Simulation summary

HSE06 gives NaGe₂H₃O₅ (P1) an energy of formation of -1.2 eV per atom.
HSE06 predicts that ordered HgSi₀.₂₅Ge₀.₇₅Te (P3m1) has a density of states within about 0.4 eV of the Fermi level of 0.189 states/eV per atom.
r2SCAN gives NbTiMo₂ (Imm2) (in the unit cell of NbWMo₂) a density of states within about 0.2 eV of the Fermi level of 0.867 states/eV per atom, a mean Fermi velocity of 4.191 10⁵ m/s, a Drude plasma energy (mean over directions) of 5.756 eV and a resistivity times mean free path, ρλ (mean over directions) of 8.177 10⁻¹⁶ Ω m².
rVV10 predicts that SnSTe (P6₃mc) (remark: without LO-TO splitting) has a top optical phonon of 248 cm⁻¹.
rVV10 gives CrGa₂S₄ (P3̄m1) (+1.5% (0001) biaxial strain) (remark: without LO-TO splitting) a top optical phonon of 338 cm⁻¹.
r2SCAN predicts that AgIn₂SbTe₂ (I4̄m2) has a lattice constant a of 4.601 Å, a lattice constant c of 19.57 Å, a density of 5.728 g/cm³ and a mean distance to the nearest neighbour of 2.807 Å.
HSE06+D3(BJ) gives orthorhombic CuTe a mean Fermi velocity of 8.600 10⁵ m/s.
PET-OMat-S (machine-learned potential) predicts that Rb₂PbAs₂ (Ibam) has an energy of formation of -0.3 eV per atom.
r2SCAN+rVV10 gives D022 VNi₃ (I4/mmm) a density of states within about 0.2 eV of the Fermi level of 0.607 states/eV per atom and a mean Fermi velocity of 2.935 10⁵ m/s.
mBJ predicts that Sc2SiO5 (I41/amd) has a mean electron mass of 0.96 electron masses.
HISS gives Ra₂MgF₆ (I4/mmm) (in the unit cell of Ba₂MgF₆) a calculated smallest direct gap of 9.965 eV.
PET-MAD-S 1.6 (machine-learned potential) predicts that 9R-BaRuO3 (R-3m) (+0.8% uniaxial strain along [0001]) has a lowest optical phonon at the zone centre (negative if imaginary) of 52.29 cm⁻¹.
r2SCAN+rVV10 predicts that Ir₂PtNi (I4̄m2) (in the unit cell of Ir₂CoNi) has a density of states within about 0.2 eV of the Fermi level of 0.878 states/eV per atom, a mean Fermi velocity of 4.244 10⁵ m/s, a spin polarisation near the Fermi level of 2.61 % and a largest spin moment on one atom of 0.273 μB.
r2SCAN gives SnHfSi2O8 (P2/m) a density of 6.675 g/cm³, a mean distance to the nearest neighbour of 1.838 Å, a lattice constant a of 4.506 Å, a lattice constant b of 2.950 Å, a lattice constant c of 9.011 Å and a β of the conventional cell of 91.61 °.
rigid-ion Morse (force field) predicts that Sc₂ZnSnO₆ (R3) has a volume of 11 Å³ per atom.
r2SCAN predicts that FrNiH (Cmcm) has an energy of formation of 0.1 eV per atom.
r2SCAN gives Rb₂YH₅ (I4mm) (remark: doubtful: it relaxed to a cell whose proportions differ from the given one's by over 8%) an energy of formation of -0.2 eV per atom.
HSE06 gives MgHg₂Zn₄O₇ (R3m) a calculated band gap of 0.6 eV.
optB88-vdW gives Sc₄BiSb₃Se₄ (I4mm) (remark: doubtful: it includes the strain energy of another functional's geometry) an energy of formation of -1.1 eV per atom.
In experiments on ZnSnAs2 (I-42d), the band gap is 0.7 eV. HLE16 gives chalcopyrite ZnSnAs₂ a calculated band gap of 0.3 eV.
r2SCAN+rVV10 predicts that Ti₄InO₂S (P6̄m2) has an energy of formation of -1.8 eV per atom.
r2SCAN gives Rb2HfBr4I2 (C2/m) (+1.2% uniaxial strain along [010]) a volume of 38 Å³ per atom.
BEEF-vdW gives CdTl₄P₄S (R3m) (under an applied pressure of 1.5 GPa) a calculated band gap of 0.0 eV.
HSE06 gives Mn2PtNi9 (P-3m1) a volume of 12 Å³ per atom.